We ran r²SCAN on orthorhombic B4Ta3Zr (space group Pmm2) and found that its B0 is 262 GPa.
We ran r²SCAN on Ca3CuON2 (space group P4/mmm) and found that its B0 is 100 GPa.
We ran r²SCAN+rVV10 on orthorhombic Bi2OS2 (space group Ibam) and found that its B0 is 51 GPa.
When orthorhombic B6LaMn2 (space group Immm) is calculated with r²SCAN, the B0 is 192 GPa.
When hexagonal Al3Hf3Ir2Rh (space group P-62m) is calculated with r²SCAN, the B0 is 178 GPa.
We ran r²SCAN on monoclinic O4PbTe (space group C2/c) and found that its B0 is 97 GPa.
We ran r²SCAN on orthorhombic Ga2La3Ni2 (space group Pbcm) and found that its B0 is 66 GPa.
We ran r²SCAN on orthorhombic AlGa2Ru3 (space group Cmmm) and found that its B0 is 226 GPa.
We ran r²SCAN on orthorhombic Ca2GaMnS5 (space group Cmc2_1) and found that its B0 is 51 GPa.
When trigonal Li13Sn5 (space group P-3m1) is calculated with r²SCAN, the B0 is 31 GPa.
When trigonal Cd4HgSe5 (space group P3m1) is calculated with r²SCAN+rVV10, the B0 is 54 GPa.
We ran r²SCAN+U on Rb2NiAuO4 (space group Cm) and found that its B0 is 35 GPa.
We ran r²SCAN on cubic CuRh2Se4 (space group Fd-3m) and found that its B0 is 101 GPa.
When SrZnSbF (space group P4/nmm) is calculated with r²SCAN, the B0 is 51 GPa.
We ran r²SCAN on monoclinic CuO7V2Zn (space group C2) and found that its B0 is 67 GPa.
Measurements on O5V2 (Pmmn) find a bulk modulus of 50 GPa. We ran r²SCAN+rVV10 on monoclinic O5V2 (space group P2_1/c) and found that its B0 is 34 GPa.